Compound	Symmetry	System	Functional	Remark	Result
(100)-oriented AgCuZn2 surface	I-4m2	7.4 Å film	HSE06	-	density of states N(E) averaged over approximately EF ± 0.2 eV 0.259 states/eV per atom
(110)-oriented Zr3InC surface	C2/m	8.4 Å film	r2SCAN	-	density of states N(E) averaged over approximately EF ± 0.2 eV 0.750 states/eV per atom
IrNiGe2	Pmc21	-	PBEsol	-	density of states N(E) averaged over approximately EF ± 0.2 eV 0.313 states/eV per atom; Hill-averaged shear modulus GH 76.00 GPa; isotropic Young's modulus in the Voigt–Reuss–Hill (VRH) scheme 198.9 GPa; Poisson's ratio νH in the Hill approximation 0.309; aggregate compressional wave velocity VP 4.882 km s⁻¹; S-wave velocity of the polycrystalline material 2.569 km s⁻¹
TiTa2Nb2	C2/m	(100) surface, 6.7 Å film	r2SCAN	-	density of states N(E) averaged over approximately EF ± 0.2 eV 1.260 states/eV per atom
(101)-oriented La4Y4Sc surface	I4/mmm	9.1 Å film	HSE06	-	density of states N(E) averaged over approximately EF ± 0.2 eV 1.413 states/eV per atom
(100)-oriented Ca2In2Bi3 surface	C2/m	8.1 Å film	PBEsol	-	density of states N(E) averaged over approximately EF ± 0.2 eV 0.633 states/eV per atom
(001)-oriented NaCl-type neptunium nitride surface	-	4.8 Å film	HSE06	doubtful: the cells may be in different spin or electronic states, so their differences needn't come from the stated change	density of states N(E) averaged over approximately EF ± 0.2 eV 0.266 states/eV per atom; spin polarisation in the vicinity of the Fermi level 82.35 %; maximum local spin moment 3.022 μ_B
Au2Cu2Sn3Bi	P3m1	-	BEEF-vdW	-	density of states N(E) averaged over approximately EF ± 0.2 eV 0.412 states/eV per atom
TiNiSi2	P4/nmm	-	vdW-DF3-opt1	-	density of states N(E) averaged over approximately EF ± 0.2 eV 0.724 states/eV per atom
(110)-oriented La2IrPd surface	P4/mmm	5.0 Å film	r²SCAN+SOC	doubtful	density of states N(E) averaged over approximately EF ± 0.2 eV 0.573 states/eV per atom
Rh2AgSn4	R-3m	-	r2SCAN	-	density of states N(E) averaged over approximately EF ± 0.2 eV 0.397 states/eV per atom
(11-20)-oriented BaSr2Mg2In2 surface	R-3m	10.4 Å film	SG4	-	density of states N(E) averaged over approximately EF ± 0.2 eV 0.740 states/eV per atom
(001)-oriented RuIr surface	Pmma	9.4 Å film	r2SCAN	-	density of states N(E) averaged over approximately EF ± 0.2 eV 1.464 states/eV per atom
(010)-oriented La2AlSi surface	Amm2	6.7 Å film	r2SCAN	-	density of states N(E) averaged over approximately EF ± 0.2 eV 1.221 states/eV per atom
AuCu5	P-62m	-	PBEsol	-	density of states N(E) averaged over approximately EF ± 0.2 eV 0.317 states/eV per atom
Sc2NiAl4Ge2	I4/mmm	-	HSE06	-	density of states N(E) averaged over approximately EF ± 0.2 eV 0.278 states/eV per atom
(10-10)-oriented YbNiAl surface	P-62m	17.1 Å film	HSEsol	doubtful	density of states N(E) averaged over approximately EF ± 0.2 eV 0.466 states/eV per atom
Hf2Si (dihafnium silicide)	-	(10-10) thin film, about 12 Å thick, with Zr for the outermost Hf	HSE06	-	density of states N(E) averaged over approximately EF ± 0.2 eV 0.479 states/eV per atom
TaW	Fd-3m	(110) surface, 9.1 Å film	LDA	-	density of states N(E) averaged over approximately EF ± 0.2 eV 0.863 states/eV per atom
(001)-oriented Ti2NbGe6 surface	C222	13.5 Å film	r²SCAN+D3(BJ)	-	density of states N(E) averaged over approximately EF ± 0.2 eV 0.629 states/eV per atom
(11-20)-oriented V4InC2Sb surface	P-6m2	7.7 Å film	PBEsol	-	density of states N(E) averaged over approximately EF ± 0.2 eV 0.868 states/eV per atom
(110)-oriented TiSnS3Se surface	Imm2	5.0 Å film	PBEsol	-	density of states N(E) averaged over approximately EF ± 0.2 eV 0.262 states/eV per atom
BaSrIrGa	R3m	-	r2SCAN	-	density of states N(E) averaged over approximately EF ± 0.2 eV 0.761 states/eV per atom; Fermi-surface average of vF 2.716 10⁵ m/s
Y3IrPd2Al3	P-62m	(10-10) surface, 12.1 Å film	r2SCAN	-	density of states N(E) averaged over approximately EF ± 0.2 eV 0.667 states/eV per atom